Computed values

trigonal ScAg2InO4 (P-3m1) was studied in PET-OMAD-S+D3(BJ) (machine-learned potential), where its stiffness matrix element C44 equals 2.96 GPa and its Poisson's ratio νH in the Hill approximation equals 0.411.

trigonal Cu2HfP2 (P-3m1) (under an applied pressure of 4 GPa) was studied in HSE06, where its volume equals 15.0 A^3/atom.

monoclinic Na2Ga2OSe3 (C2) was studied in HISS, where its theoretical Eg (direct) equals 3.569 eV.

Within PET-OMat-S (machine-learned potential), orthorhombic ScInN2 (Pmmn) is found to have a lowest ω_opt(Γ) (< 0 if imaginary) of 109.0 cm^-1.

Within PBEsol, ZnMoN2 (P63mc) (+1% biaxial strain in the (10-10) plane) (remark: without LO-TO splitting) is found to have a highest Γ-point phonon frequency of 827 cm^-1.

hexagonal TlCoCl3 (P63/mmc) ((10-10) plane strained biaxially by -2.4%) was studied in HSE06, where its magnetic moment equals 0.60 μB/atom.

Within HSE06, rhombohedral Sn3NO4F3 (R3) (remark: doubtful: two programs disagree under PBEsol) is found to have a unit-cell parameter a of 11.59 Å and a unit cell dimension c of 5.345 Å.

rhombohedral Ag8SF6 (R-3) was studied in PBEsol, where its lowest ω_opt(Γ) (< 0 if imaginary) equals 29.38 cm^-1.